Simulation summary

We ran PET-OMat-S (machine-learned potential) on hexagonal indium gallium carbide (InGa$_{3}$C$_{3}$) (P$\bar{6}$m2, hexagonal) and found that its volume is 14.4 Å³ per atom. We ran MACE-MPA-0 (machine-learned potential) on orthorhombic intermetallic Fe$_{2}$CoNi (Pmmm, orthorhombic) and found that its volume is 11.5 Å³ per atom.